Simulation summary

formula  space group  case  theory  remark  result
Mg2HgZn5Se8  P3m1  +1.5% uniaxial strain along [11-20]  SevenNet-0 (machine-learned potential)  -  volume 25.4 Å³/atom
Lu₂IClBr₄  P1, #1  lattice fixed to that of In₂IClBr₄  optB88-vdW  -  calculated smallest direct gap 3.283 eV
PtCuAl₂  P6̄m2, #187  -  r²SCAN  -  lowest optical phonon at the zone centre (negative if imaginary) 83.08 cm⁻¹; resistivity from phonons at 300 K (in the basal plane) 20.44 μΩ cm; resistivity from phonons at 300 K (along c) 8.456 μΩ cm; electron-phonon coupling constant λ 0.494; electrons' mean free path at 300 K 9.471 nm
Na4Ag2BrCl5  Cmmm  -  r²SCAN  -  mean electron mass 0.37 m_e
NaCaLaF₆  P3, #143  -  r²SCAN  -  volume 13.3 Å³/atom
damiaoite (PtIn₂)  -  (111) plane strained biaxially by +2.4%  LAK  doubtful  energy relative to the unstrained cell 9.307 meV/atom
Hf3Ru2Pt  P4/mmm  on the lattice of Hf3Ru2Ni  PBEsol  -  lowest optical phonon at the zone centre (negative if imaginary) 67.35 cm⁻¹
Y₄N₂S₂Se  C2/m, #12  -  PBEsol  -  hole mass (harmonic mean over directions) 0.614 m_e
Ba₆HfO₈  Fm3̄m, #225  -  PBEsol  -  volume 20.2 Å³/atom
Sr₂GeO₄  P2₁/m, #11  -  PBEsol  -  volume 15.5 Å³/atom
Ag₄HfTe₃S  Cm, #8  -  r²SCAN  -  calculated smallest direct gap 1.877 eV
In₃AlN₃Sb  P3m1, #156  -  HSE06  -  volume 18.1 Å³/atom
BiSb₇  R3m, #160  -  PBEsol  -  shear modulus (Hill average) 25.21 GPa; Young's modulus (Hill average) 63.16 GPa; highest zone-centre vibration of the computed cell 143.1 cm⁻¹; energy of mixing from Bi and Sb in the R-3m structure 3.681 meV/atom; Poisson's ratio (Hill average) 0.253; longitudinal speed of sound in a polycrystal 3.259 km/s
Mg2B  P-3m1  -  r²SCAN  -  volume 15.8 Å³/atom
In₅As₄Sb  R3m, #160  -  HISS+SOC  -  volume 29.1 Å³/atom
VWMo₂S₆Se₂  P1, #1  -  rVV10  -  calculated band gap 0.00 eV
GaAlBAs₃  C222₁, #20  -  PBEsol  without LO-TO splitting  top optical phonon 595 cm-1
ScCu2GaO4  P-3m1  -  v2-sregTM  doubtful  hole mass (harmonic mean over directions) 2.175 m_e
SbOCl₂Br  C2/m, #12  -  rVV10  -  bulk modulus 23 GPa
Ni₅Al₃  Cmmm, #65  -  PBEsol+DMFT  -  largest lasting moment of a d shell in the paramagnet 0.101 μB; largest instantaneous moment of a d shell 0.987 μB; mass enhancement of the quasiparticles 1.324
Li2BaSbP  I4mm  -  PBEsol  -  volume 22.7 Å³/atom
In2Ga2P3As  Cmm2  -  optB88-vdW  -  calculated band gap 0.47 eV
Cs₂AuCl  Cmcm, #63  (001) plane strained biaxially by +2.4%  BEEF-vdW  doubtful: it relaxed to a cell whose proportions differ from the given one's by over 8%  calculated smallest direct gap 1.949 eV
Ag₂BC₂  I4/mmm, #139  lattice fixed to that of Mg₂BC₂  HSE06  -  lowest optical phonon at the zone centre (negative if imaginary) -28.87 cm⁻¹